Computed values

r2SCAN gives Cu3 Ga2 O6 Y1 (C2/m) a volume of 12 Å³/atom.